Calculated properties

orthorhombic BaMg6Zn6 in Immm was studied in r²SCAN, where its states at the Fermi level per eV per atom of its element (Ba 5d) equals 0.97 and its states at the Fermi level per eV per atom of its element (Zn 3d) equals 0.005. orthorhombic Ag3Ca4Li in Pmm2 was studied in r²SCAN, where its states at the Fermi level per eV per atom of its element (Ca 3d) equals 0.56 and its states at the Fermi level per eV per atom of its element (Ag 4d) equals 0.025.